SiOCN glass (H atomic fraction 11%, model stoichiometry Si₄₀O₄₀N₁₈C₁₀H₁₄), one H2 molecule, most favorable site in one cell, center to nearest glass atom 2.55 Å before insertion, shortest contact after insertion 2.40 Å for H–H, no thermal motion by r2SCAN+rVV10 (remark: the glass is a bond-switching model) → Bader charge of the molecule 0.00 e, bond length in the molecule 0.748 Å, largest displacement of an atom of the glass 0.04 Å, strain energy of the glass 0.00 eV
bare (111) face of copper, reaction HfCp(NMe2)3 → Hf(C5H5)(NMe2)2* + NMe2* (HfCp(NMe2)3 = (cyclopentadienyl)tris(dimethylamido)hafnium) at a full inhibitor layer of HCOOH (bound by HCOOH → CHO2* + ½ H2; 6.7 per nm²), less one molecule per cell,, in-plane cell area 1.48 nm², pressure of the gas 10 Pa by transition-state theory on rev-vdW-DF2//r2SCAN+rVV10 (remark: not checked against measurements; the inhibitors move aside, over an unknown barrier; the product can fall back, so it assumes a further step that takes 1 s; with estimated vibrations) → log10 of the net rate per site in s⁻¹, ignoring competing reactions (150 °C) -1.3, log10 of the net rate per site in s⁻¹, ignoring competing reactions (250 °C) -3.6, log10 of the net rate per site in s⁻¹, ignoring competing reactions (350 °C) -5.8